Computed values

crystal; system; theory; remark; O 1s BE shift vs. mean O BE of the defect-free film [eV]
low-density amorphous InGaZnO₄ (5.53 g/cm³); "O atom (of a hydroxyl; neighbours Zn at 1.96 Å (which has 4 O), Zn at 2.10 Å (4 O), Zn at 2.20 Å (5 O); H at 0.966 Å; 0.97 Å from the defect) at interstitial H (charge -1; as a hydroxyl; nearest metals Zn at 2.5 Å, Zn at 2.5 Å, Zn at 2.7 Å, Zn at 3.2 Å and Zn at 3.6 Å)"; LAK ΔSCF on r2SCAN geometries; "a learned potential made the glass; it may ionize in a larger cell; metals trap two of the electrons, and in HSE06 such forms are almost never as stable as charge +1; includes a lasting rearrangement of the glass; without the cell's charged background, about 0.2 eV higher per unit of positive charge"; 0.88